First-principles data

formula; symmetry; case; functional; remark; result
ScSb5Se6Te3; Cm; -; HSE06+D3; -; atomic volume 28.3 A^3/atom
VIr3; Pm-3m; Co substituting for Ir, 1 in 24; DFT (r2SCAN); -; density of states within about 0.4 eV of the Fermi energy 0.589 states/eV per atom
Hg2Cd2ZnSe2Te3; Cm; -; hybrid DFT (HSE06); -; "mass per unit volume 6.500 g/cm^3; average nearest-neighbor distance 2.668 Å; lattice constant a 14.74 Å; lattice constant b 4.472 Å; lattice parameter c 10.93 Å; angle β between the conventional lattice vectors a and c 119.2 °"
intermetallic BaGa3; -; (10-11) film, about 7 Å thick, with germanium in place of the outermost gallium; SOGGA; -; vacuum work function 3.47 eV
Cu4Si; I4/m; -; DFT (r2SCAN); -; bulk modulus B 166 GPa
potassium barium thallium iodide (KBa2TlI6); R3; cesium-on-barium substitution (site 1 of 2), 1 out of 8; CAM-B3LYP; -; "calculated largest gap near EF 4.091 eV; calculated energy separation between the highest filled and lowest empty states 3.026 eV; net spin magnetic moment per cell 1 μ_B; highest spin moment of any atom 0.264 μ_B"
Fe2UCSi; Cmcm; (100)-oriented surface, 7.3 Å thick; DFT (PBEsol); -; specific surface energy 2.84 J/m²
Y6As5Bi; C2/m; neutral oxygen interstitial, 36-atom cell, chemical potentials of the pure elements; MS-B86bl; doubtful: it includes the strain energy of another functional's geometry; energy of formation -1.52 eV